Compound & Symmetry & System & Method & Remark & Result \\
\hline
AgIn & - & (100) film, about 13 Å thick (on the ordered crystal's own axes), with Sn for the outermost In & HSE06 & - & vacuum work function 4.02 eV \\
Br2ORb4 & #139 & - & TPSS & doubtful: it includes the strain energy of another functional's geometry & heat of formation -1.48 eV per atom \\
1T-hafnium(IV) telluride & - & Ir-on-Hf substitution, 1 in every 9 substituted & rev-vdW-DF2 & - & density of states within about 0.4 eV of the Fermi energy 0.265 states/eV per atom \\
AlAsIn3N2P & #1 & - & r2SCAN & - & calculated E_g 0.00 eV \\
tetragonal perovskite NbO3Sr & #140 & - & r2SCAN & - & density of states within about 0.2 eV of the Fermi energy 0.266 states/eV per atom \\
C2InSnY4 & #187 & (11-20) surface, 7.1-Å-thick slab & r2SCAN & - & surface energy per unit area 1.10 J m⁻² \\
Al5Fe4Ir & #123 & - & PBEsol & - & transverse acoustic velocity v_T in polycrystalline form 3.904 km/s; Debye temperature from elastic wave velocities 565.8 K \\
CaCu4In & F-43m & Sr substituting for Ca, 1 in 4 & TM & doubtful: it includes the strain energy of another functional's geometry & substitution energy E_sub 0.67 eV \\